Sr3AlO4F (I4/mcm), Cd substituting for Al, 1 in 4 by mTASK → cell spin magnetic moment 1.001 μB, largest atomic spin magnetic moment 0.227 μB
HLaO (No. 216), N replacing O, 1 in 8 by MVS → cell spin magnetic moment 0.995 μB, largest atomic spin magnetic moment 0.510 μB
As2Ge2Te5 (No. 164), Re replacing Ge, 12.5% Re by HSE (remark: doubtful) → cell spin magnetic moment 1 μB, largest atomic spin magnetic moment 0.780 μB
Al7As8In (No. 25), neutral vacant As site (site 2 of 6), 32-atom cell by LMBJ (remark: doubtful) → cell spin magnetic moment 0.999 μB
chalcopyrite CuInS2, Nb replacing In, 1 in 8 by r²SCAN → cell spin magnetic moment 1.999 μB, largest atomic spin magnetic moment 1.221 μB
TeZn (No. 216), As replacing Zn, 1 in 27 by LDA (remark: doubtful) → cell spin magnetic moment 0.428 μB, largest atomic spin magnetic moment 0.087 μB
LaLuO6Sc2 (No. 44), Mg replacing Sc, 1 in 6 by r²SCAN → cell spin magnetic moment 0.966 μB, largest atomic spin magnetic moment 0.197 μB
S8Sn3Ti (No. 156), As replacing S (site 6 of 8), 1 in 24 by r2SCAN+D3(BJ) (remark: doubtful: the moment doesn't fit the electron count, so bands are partly filled on this k-mesh) → cell spin magnetic moment 0.750 μB, largest atomic spin magnetic moment 0.234 μB